Relaxed structures from a DFT study of these cases:
- the reaction Pb* + NH3(g) → Pb(NH3)* at a top Pb atom (originally bonded to 7 F) on β-PbF2(111)
- the reaction Pb(NH3)* + 2 F* → Pb vacancy + PbF2(NH3)(g) at a top Pb atom (originally bonded to 7 F) on β-PbF2(111)
- the reaction Pb* + 2 F* → Pb vacancy + PbF2(g) at a top Pb atom (originally bonded to 7 F) on β-PbF2(111)
- the reaction Pb* + 2 F* + NH3(g) → Pb vacancy + PbF2(NH3)(g) at a top Pb atom (originally bonded to 7 F) on β-PbF2(111)
- the etch reaction PbF2(s) + NH3(g) → PbF2(NH3)(g) of bulk PbF2 (Fm-3m)
- a top Pb atom (originally bonded to 7 F) carrying 1 NH3 on β-PbF2(111)

They can include metastable forms and reference structures, such as a clean host or a free molecule. Learned potentials proposed many of the starting structures, and made any amorphous part.

A slab (54 F, 3 H, 1 N and 27 Pb atoms), relaxed in r2SCAN+rVV10 with the first 18 atoms held:
85
Lattice="12.4969 0 0 6.2484 10.8226 0 0 0 27.5" pbc="T T F"
F 4.166 0.001 6.001
F 8.331 0.001 6
F 12.496 0.004 6
F 2.083 3.609 6.001
F 6.249 3.609 6
F 10.413 3.61 6.001
F 4.167 7.217 6
F 8.331 7.219 6
F 12.497 7.216 6.001
Pb 4.162 2.405 6.655
Pb 8.329 2.406 6.654
Pb 12.493 2.402 6.655
Pb 6.244 6.012 6.654
Pb 10.411 6.012 6.655
Pb 14.575 6.012 6.655
Pb 8.329 9.618 6.656
Pb 12.495 9.621 6.655
Pb 16.66 9.619 6.654
F 2.078 1.207 7.551
F 6.252 1.205 7.551
F 10.414 1.21 7.551
F 4.166 4.818 7.552
F 8.336 4.809 7.551
F 12.492 4.81 7.552
F 6.243 8.417 7.551
F 10.413 8.416 7.55
F 14.586 8.416 7.552
F 4.163 2.38 9.101
F 8.325 2.404 9.11
F 12.497 2.403 9.111
F 6.276 5.997 9.109
F 10.413 6.017 9.111
F 14.55 5.997 9.11
F 8.352 9.633 9.102
F 12.475 9.633 9.101
F 16.661 9.654 9.109
Pb 2.085 1.203 10.017
Pb 6.246 1.202 10.017
Pb 10.414 1.203 10.022
Pb 4.164 4.825 10.017
Pb 8.33 4.81 10.022
Pb 12.494 4.81 10.023
Pb 6.235 8.411 10.017
Pb 10.412 8.421 10.018
Pb 14.59 8.411 10.017
F 16.661 7.215 10.662
F 4.163 0 10.949
F 8.333 0.015 10.939
F 12.49 0.015 10.938
F 6.262 3.604 10.938
F 14.564 3.604 10.939
F 8.341 7.206 10.938
F 12.486 7.205 10.939
F 10.412 3.608 10.964
F 2.078 1.205 12.517
F 6.25 1.203 12.516
F 10.413 1.181 12.517
F 4.165 4.759 12.497
F 8.308 4.825 12.517
F 12.517 4.822 12.517
F 6.29 8.444 12.497
F 10.415 8.414 12.516
F 14.535 8.445 12.499
Pb 4.163 0.002 13.401
Pb 2.085 3.605 13.386
Pb 6.24 3.606 13.386
Pb 10.412 3.605 13.393
Pb 8.33 7.219 13.386
Pb 12.493 7.222 13.386
Pb 6.253 10.819 13.386
Pb 14.571 10.82 13.385
Pb 16.659 7.216 13.465
F 8.331 2.407 14.05
F 4.164 2.398 14.09
F 12.495 2.406 14.052
F 10.412 6.014 14.052
F 8.335 9.626 14.09
F 12.49 9.624 14.091
F 6.23 6.023 14.162
F 14.597 6.025 14.162
F 16.661 9.599 14.164
N 16.662 7.225 16.033
H 4.988 6.744 16.373
H 15.831 6.758 16.375
H 16.67 8.184 16.357

A slab (54 F, 3 H, 1 N and 27 Pb atoms), relaxed in r2SCAN+rVV10 with the first 18 atoms held:
85
Lattice="12.4969 0 0 6.2484 10.8226 0 0 0 27.5" pbc="T T F"
F 4.166 0.001 6.001
F 8.331 0.001 6
F 12.496 0.004 6
F 2.083 3.609 6.001
F 6.249 3.609 6
F 10.413 3.61 6.001
F 4.167 7.217 6
F 8.331 7.219 6
F 12.497 7.216 6.001
Pb 4.162 2.405 6.655
Pb 8.329 2.406 6.654
Pb 12.493 2.402 6.655
Pb 6.244 6.012 6.654
Pb 10.411 6.012 6.655
Pb 14.575 6.012 6.655
Pb 8.329 9.618 6.656
Pb 12.495 9.621 6.655
Pb 16.66 9.619 6.654
F 4.165 4.816 7.549
F 8.336 4.808 7.549
F 6.243 8.419 7.549
F 10.414 8.417 7.549
F 2.08 1.208 7.551
F 6.251 1.204 7.551
F 10.415 1.21 7.55
F 12.494 4.809 7.551
F 14.583 8.417 7.553
F 4.161 2.38 9.097
F 8.322 2.403 9.107
F 12.498 2.403 9.108
F 6.274 5.998 9.104
F 10.415 6.015 9.107
F 14.551 5.999 9.106
F 8.352 9.634 9.099
F 12.478 9.634 9.1
F 16.659 9.653 9.106
Pb 2.088 1.205 10.014
Pb 6.249 1.204 10.015
Pb 10.417 1.202 10.02
Pb 4.163 4.827 10.019
Pb 8.329 4.81 10.019
Pb 12.492 4.81 10.019
Pb 6.235 8.412 10.017
Pb 10.41 8.422 10.018
Pb 14.585 8.412 10.013
F 4.165 7.213 10.672
F 8.329 0.015 10.941
F 12.49 0.015 10.937
F 6.261 3.605 10.939
F 14.567 3.606 10.938
F 8.341 7.208 10.935
F 12.487 7.206 10.939
F 10.41 10.821 10.949
F 10.411 3.61 10.958
F 2.08 1.211 12.517
F 6.247 1.203 12.517
F 10.412 1.185 12.515
F 4.167 4.759 12.498
F 8.307 4.828 12.514
F 12.517 4.821 12.516
F 6.286 8.444 12.496
F 10.418 8.415 12.515
F 14.534 8.446 12.504
Pb 4.162 0.003 13.4
Pb 2.082 3.605 13.385
Pb 6.237 3.61 13.386
Pb 10.41 3.604 13.388
Pb 8.329 7.216 13.383
Pb 12.492 7.223 13.383
Pb 6.252 10.82 13.384
Pb 14.567 10.821 13.384
Pb 16.657 7.221 13.462
F 8.329 2.412 14.048
F 4.164 2.398 14.093
F 12.496 2.406 14.054
F 10.407 6.014 14.051
F 8.334 9.63 14.088
F 12.489 9.625 14.093
F 6.232 6.021 14.161
F 14.599 6.025 14.162
F 16.659 9.602 14.161
N 16.661 7.224 16.031
H 15.847 6.723 16.364
H 5.003 6.771 16.372
H 16.632 8.179 16.365

A slab (54 F, 3 H, 1 N and 27 Pb atoms), relaxed in r2SCAN+rVV10 with the first 18 atoms held:
85
Lattice="12.4969 0 0 6.2484 10.8226 0 0 0 27.5" pbc="T T F"
F 4.166 0.001 6.001
F 8.331 0.001 6
F 12.496 0.004 6
F 2.083 3.609 6.001
F 6.249 3.609 6
F 10.413 3.61 6.001
F 4.167 7.217 6
F 8.331 7.219 6
F 12.497 7.216 6.001
Pb 4.162 2.405 6.655
Pb 8.329 2.406 6.654
Pb 12.493 2.402 6.655
Pb 6.244 6.012 6.654
Pb 10.411 6.012 6.655
Pb 14.575 6.012 6.655
Pb 8.329 9.618 6.656
Pb 12.495 9.621 6.655
Pb 16.66 9.619 6.654
F 2.078 1.207 7.551
F 6.252 1.205 7.551
F 10.414 1.21 7.551
F 4.167 4.818 7.552
F 8.336 4.809 7.551
F 12.492 4.81 7.552
F 6.243 8.417 7.551
F 10.413 8.416 7.55
F 14.586 8.416 7.552
F 4.163 2.38 9.101
F 8.325 2.404 9.11
F 12.497 2.404 9.111
F 6.275 5.997 9.109
F 10.412 6.017 9.111
F 14.55 5.997 9.11
F 8.352 9.633 9.102
F 12.475 9.633 9.101
F 16.661 9.654 9.109
Pb 2.085 1.202 10.017
Pb 6.246 1.202 10.017
Pb 10.413 1.204 10.022
Pb 4.164 4.825 10.017
Pb 8.33 4.81 10.022
Pb 12.494 4.81 10.023
Pb 6.235 8.411 10.018
Pb 10.412 8.421 10.017
Pb 14.59 8.411 10.017
F 16.661 7.215 10.662
F 4.163 0 10.949
F 8.333 0.015 10.938
F 12.49 0.015 10.938
F 6.262 3.604 10.939
F 14.563 3.604 10.939
F 8.341 7.206 10.939
F 12.486 7.205 10.94
F 10.412 3.608 10.965
F 2.079 1.204 12.517
F 6.251 1.203 12.516
F 10.414 1.181 12.517
F 4.165 4.76 12.498
F 8.308 4.825 12.517
F 12.517 4.822 12.518
F 6.289 8.444 12.497
F 10.414 8.414 12.517
F 14.535 8.446 12.498
Pb 4.163 0.002 13.401
Pb 2.084 3.605 13.386
Pb 6.241 3.605 13.386
Pb 10.412 3.606 13.393
Pb 8.331 7.22 13.386
Pb 12.494 7.222 13.386
Pb 6.252 10.819 13.385
Pb 14.571 10.82 13.386
Pb 16.66 7.213 13.466
F 4.164 2.397 14.089
F 8.331 2.407 14.051
F 12.495 2.406 14.052
F 10.411 6.014 14.052
F 8.336 9.625 14.091
F 12.491 9.624 14.092
F 6.228 6.023 14.162
F 14.597 6.025 14.159
F 16.662 9.601 14.169
N 16.668 7.248 16.034
H 16.701 8.216 16.328
H 4.985 6.758 16.384
H 15.829 6.812 16.396

A slab (54 F, 3 H, 1 N and 27 Pb atoms), relaxed in r2SCAN+rVV10 with the first 18 atoms held:
85
Lattice="12.4969 0 0 6.2484 10.8226 0 0 0 27.5" pbc="T T F"
F 4.166 0.001 6.001
F 8.331 0.001 6
F 12.496 0.004 6
F 2.083 3.609 6.001
F 6.249 3.609 6
F 10.413 3.61 6.001
F 4.167 7.217 6
F 8.331 7.219 6
F 12.497 7.216 6.001
Pb 4.162 2.405 6.655
Pb 8.329 2.406 6.654
Pb 12.493 2.402 6.655
Pb 6.244 6.012 6.654
Pb 10.411 6.012 6.655
Pb 14.575 6.012 6.655
Pb 8.329 9.618 6.656
Pb 12.495 9.621 6.655
Pb 16.66 9.619 6.654
F 2.079 1.207 7.551
F 6.252 1.205 7.551
F 10.414 1.21 7.551
F 4.167 4.817 7.551
F 8.336 4.809 7.551
F 12.492 4.81 7.552
F 6.243 8.417 7.55
F 10.413 8.416 7.551
F 14.585 8.416 7.552
F 4.163 2.381 9.102
F 8.325 2.404 9.11
F 12.497 2.403 9.111
F 6.274 5.998 9.11
F 10.412 6.016 9.11
F 14.551 5.998 9.111
F 8.351 9.633 9.102
F 12.476 9.633 9.102
F 16.661 9.652 9.11
Pb 2.085 1.202 10.017
Pb 6.246 1.202 10.017
Pb 10.414 1.203 10.022
Pb 4.164 4.825 10.018
Pb 8.33 4.81 10.021
Pb 12.494 4.81 10.022
Pb 6.235 8.411 10.018
Pb 10.412 8.422 10.018
Pb 14.589 8.411 10.017
F 16.661 7.215 10.675
F 4.163 0 10.949
F 8.333 0.015 10.939
F 12.49 0.015 10.938
F 6.262 3.604 10.938
F 14.564 3.604 10.938
F 8.341 7.206 10.938
F 12.485 7.204 10.939
F 10.412 3.608 10.963
F 2.08 1.204 12.517
F 6.248 1.202 12.516
F 10.413 1.182 12.516
F 4.165 4.757 12.496
F 8.309 4.825 12.516
F 12.517 4.822 12.516
F 6.293 8.445 12.496
F 10.414 8.417 12.517
F 14.532 8.446 12.497
Pb 4.163 0.002 13.403
Pb 2.084 3.606 13.384
Pb 6.241 3.607 13.384
Pb 10.412 3.605 13.393
Pb 8.329 7.218 13.385
Pb 12.494 7.221 13.385
Pb 6.252 10.819 13.385
Pb 14.572 10.82 13.385
Pb 16.659 7.218 13.467
F 8.331 2.407 14.049
F 4.164 2.4 14.098
F 12.495 2.406 14.051
F 6.227 6.024 14.148
F 10.411 6.014 14.051
F 14.599 6.026 14.148
F 8.334 9.625 14.096
F 12.491 9.624 14.098
F 16.661 9.595 14.147
N 4.162 7.193 16.055
H 4.163 6.236 16.387
H 4.983 7.659 16.422
H 15.836 7.657 16.419

A molecule (2 F, 3 H, 1 N and 1 Pb atoms), relaxed in r2SCAN+rVV10:
7
pbc="F F F"
Pb 0.273 -1.379 -1.024
F -0.256 0.331 -2.083
F -1.524 -1.484 0.018
N 0.453 0.426 0.64
H 0.259 1.198 0.009
H 1.192 0.683 1.281
H -0.398 0.226 1.157
